First-principles data

According to HSE06, N on O's site with added H near the interface of amorphous Al2O3 on bixbyite In2O3(001) (2.5 Å into the bixbyite In2O3 from interface 1) (remark: one site in one model; shallow levels aren't counted; the passivant doesn't stay bonded at the defect; its depth differs with its charge) has a stable charge with the Fermi level at the VBM of bixbyite In2O3 of 4 e and a stable charge with the Fermi level at the CBM of bixbyite In2O3 of 0.00 e.